Computed values

Task: estimate the r²SCAN result for an Au-for-Mg substitution (site 1 of 3) in Mg2ZnO3 (Cmmm, No. 65) (1 in 16).
Answer: a-axis lattice constant 4.229 angstrom, unit cell dimension b 12.67 angstrom, unit-cell parameter c 4.321 angstrom, mean dopant–neighbour distance over the 6 closest atoms 2.285 angstrom and atomic volume change ΔΩ/Ω0 2.158 %

Task: estimate the r²SCAN result for a Cl-for-B substitution in KB6 (Pm-3m, No. 221) (1 in 24).
Answer: a-axis lattice constant 4.283 angstrom, mean dopant–neighbour distance over the 5 closest atoms 2.298 angstrom and atomic volume change ΔΩ/Ω0 5.083 %

Q: What does r²SCAN give for Zr5Se4 (I4/m)?
A: The a-axis lattice constant is 10.45 angstrom, the unit-cell parameter c is 3.662 angstrom, the ρ is 6.407 g/cc, the mean nearest-neighbour (NN) spacing is 2.775 angstrom and the minimum distance between any two atoms is 2.762 angstrom.

Q: What does r²SCAN give for MgIn8Bi6 (R-3, No. 148)?
A: The a-axis lattice constant is 8.609 angstrom and the unit-cell parameter c is 22.63 angstrom.

Q: What does r²SCAN give for Pt6Ga8Si (R-3, No. 148)?
A: The a-axis lattice constant is 7.298 angstrom and the unit-cell parameter c is 15.86 angstrom.

Q: What does r²SCAN give for a Na-for-Pt substitution (site 3 of 3) in tetragonal Pt3Al (P4/mbm, No. 127) (1 in 24)?
A: The a-axis lattice constant is 5.471 angstrom, the unit-cell parameter c is 7.925 angstrom and the atomic volume change ΔΩ/Ω0 is 0.543 %.

Task: estimate the r²SCAN result for Mg2Au3Ag3 (Immm).
Answer: a-axis lattice constant 4.775 angstrom, unit cell dimension b 4.780 angstrom and unit-cell parameter c 12.28 angstrom

Task: estimate the r²SCAN result for a Li-for-Ni substitution in wolframite-type NiMoO4 (P2/c, No. 13) (1 in 4) (remark: not the ground state).
Answer: a-axis lattice constant 4.558 angstrom, unit cell dimension b 5.654 angstrom, unit-cell parameter c 4.839 angstrom, mean dopant–neighbour distance over the 6 closest atoms 2.103 angstrom and atomic volume change ΔΩ/Ω0 -0.905 %

Q: What does rev-vdW-DF2 give for Te substituting for I (site 2 of 3) in GeI2 (R-3m) (16.7% Te)?
A: The a-axis lattice constant is 4.143 angstrom, the unit-cell parameter c is 20.71 angstrom, the mean dopant–neighbour distance over the 3 closest atoms is 2.821 angstrom and the atomic volume change ΔΩ/Ω0 is -4.625 %.

Task: estimate the r²SCAN result for Sn substituting for Ge in CdZnGeO4 (I212121) (1 in 4).
Answer: a-axis lattice constant 6.960 angstrom, unit cell dimension b 7.160 angstrom, unit-cell parameter c 7.547 angstrom, mean dopant–neighbour distance over the 4 closest atoms 1.964 angstrom and atomic volume change ΔΩ/Ω0 2.030 %

Task: estimate the r²SCAN result for Ir3Pt (I4/mmm, No. 139).
Answer: a-axis lattice constant 3.861 angstrom, unit-cell parameter c 7.754 angstrom, ρ 22.17 g/cc, mean nearest-neighbour (NN) spacing 2.730 angstrom and minimum distance between any two atoms 2.730 angstrom

Task: estimate the HSE result for Li2BrI (Cm).
Answer: a-axis lattice constant 14.36 angstrom, unit cell dimension b 4.348 angstrom and unit-cell parameter c 7.503 angstrom